Task: estimate the DFT-HSE06 result for HfSiC2 [#186].
Answer: calculated bandgap 1.80 eV

In the lab, InGaP2 (phase not stated) shows a band gap of 1.8 eV.
Task: estimate the TASK result for InGaP2 [#156].
Answer: calculated bandgap 1.70 eV